Computed values

PBE0 predicts that K1 Na1 O1 [Cmmm] (remark: doubtful: it includes the strain energy of another functional's geometry) has an energy of mixing from K2O and Na2O in the P42/mnm structure of 15.97 meV/atom.
r2SCAN+D3(BJ) predicts that K7NaO4 [Imm2] (remark: doubtful: it includes the strain energy of another functional's geometry) has an energy of mixing from K2O and Na2O in the P42/mnm structure of 11.96 meV/atom.